Simulation summary

With PBEsol+DMFT, we obtain for Rh₂Co₃Ni in C2/m (uniaxially strained by +1% along [001]) a largest persistent d-electron local moment in the paramagnet of 0.997 Bohr magnetons, a largest instantaneous d-electron local moment of 1.715 Bohr magnetons and a quasiparticle mass enhancement factor m*/mb of 2.233.